Formula  Case  Functional  Force on silicon directed back towards the surface at 52.84 fs [eV/Å]  Force on silicon directed back towards the surface at 64.84 fs [eV/Å]  Force on silicon directed back towards the surface at 79.84 fs [eV/Å]  Force on silicon directed back towards the surface at 97.84 fs [eV/Å]  Force on silicon directed back towards the surface at 120.34 fs [eV/Å]
Si(111) carrying a monolayer of OH, one on every top Si  recoil ejection of Si from the surface, kick along the outward normal to the Si atom, which has 4 Si-Si bonds to the surface and lies 2.92 Å below the highest atom, 1.15 nm² cell at 0 K, one trajectory after a recoil of 13.62 eV  r2SCAN molecular dynamics  2.12  1.59  1.09  0.59  0.23